[r2SCAN+rVV10] CaTiO3 (perovskite, 8 f.u.) with 1 Sc-for-Ti and 1 Ta-for-Ti substitutions, most stable configuration found, fully relaxed cell, P1 symmetry (remark: not checked against measurements): fraction of O character at the top of the valence band = 0.95, fractional contribution of titanium to the conduction band edge = 0.84, fractional contribution of tantalum to the conduction band edge = 0.10
[r2SCAN+rVV10] perovskite phase of SrTiO3, (110) film clamped to the lattice of CaRuO3, space group Imm2 (remark: not checked against measurements): fraction of O character at the top of the valence band = 0.97, fractional contribution of titanium to the conduction band edge = 0.93
[r2SCAN+rVV10] TiO2 in the rutile structure with Y on 1 of the Ti sites and H on 1 of the interstitial sites in 16 formula units, most stable configuration found, fully relaxed cell, P1 symmetry (remark: not checked against measurements; the rutile cell can't hold a distortion that may lower it): fraction of O character at the top of the valence band = 0.97, fractional contribution of titanium to the conduction band edge = 0.95, fractional contribution of oxygen to the conduction band edge = 0.05
[r2SCAN+rVV10] TiO2 (anatase, 8 f.u.) with Ti partially replaced by 2 Ga and 2 Sb, most stable configuration found, fully relaxed cell, P2 symmetry (remark: not checked against measurements): fraction of O character at the top of the valence band = 0.96, fractional contribution of titanium to the conduction band edge = 0.75, fractional contribution of oxygen to the conduction band edge = 0.11, fractional contribution of antimony to the conduction band edge = 0.07, fractional contribution of gallium to the conduction band edge = 0.06
[r2SCAN+rVV10] TiO2 (anatase, 8 f.u.) with Ti partially replaced by 1 Ba and 2 Ta, most stable configuration found, fully relaxed cell, P2 symmetry (remark: not checked against measurements): fraction of O character at the top of the valence band = 0.98, fractional contribution of titanium to the conduction band edge = 0.92
[r2SCAN+rVV10] rutile TiO2 with 1 Mg for Ti and 1 interstitial Mg in 8 formula units, lowest arrangement found, stress-free, space group P1 (remark: not checked against measurements): fraction of O character at the top of the valence band = 0.97, fractional contribution of titanium to the conduction band edge = 0.90, fractional contribution of oxygen to the conduction band edge = 0.10
[r2SCAN+rVV10] perovskite phase of LaScO3, 0% biaxial strain in the (001) film plane, Pnma symmetry (remark: not checked against measurements): fraction of O character at the top of the valence band = 0.95, fractional contribution of scandium to the conduction band edge = 0.58, fractional contribution of lanthanum to the conduction band edge = 0.38
[r2SCAN+rVV10] SrTiO3 (perovskite, 8 f.u.) with Ta-for-Ti substitution (×2) and Sr vacancy (×1), most stable configuration found, fully relaxed cell, P2 symmetry (remark: not checked against measurements): fraction of O character at the top of the valence band = 0.98, fractional contribution of titanium to the conduction band edge = 0.90
[r2SCAN+rVV10] perovskite SrHfO3 with 2 Ba for Sr in 8 formula units, one quasi-random cell, stress-free, space group P21/m (remark: not checked against measurements): fraction of O character at the top of the valence band = 0.96, fractional contribution of hafnium to the conduction band edge = 0.84, fractional contribution of strontium to the conduction band edge = 0.08, fractional contribution of oxygen to the conduction band edge = 0.06
[r2SCAN+rVV10] perovskite SrTiO3:Ca (4 Ca_Sr per 8 f.u.), (110)-oriented film epitaxially constrained to the SrRuO3 lattice, one special quasirandom structure, space group P1 (remark: not checked against measurements; functionals give different space groups; for one orientation of the dopants): fraction of O character at the top of the valence band = 0.98, fractional contribution of titanium to the conduction band edge = 0.94
[r2SCAN+rVV10] (Al, F) co-doped anatase TiO2 (1 Al_Ti + 1 F_O in 16 f.u.), lowest-energy ordering sampled, stress-free Pm structure (remark: not checked against measurements): fraction of O character at the top of the valence band = 0.98, fractional contribution of titanium to the conduction band edge = 0.97
[r2SCAN+rVV10] rutile-type TiO2 with 1 Al and 1 P substituted on the Ti sublattice per 8-formula-unit cell, most stable configuration found, fully relaxed cell, P1 symmetry (remark: not checked against measurements): fraction of O character at the top of the valence band = 0.96, fractional contribution of titanium to the conduction band edge = 0.92, fractional contribution of oxygen to the conduction band edge = 0.07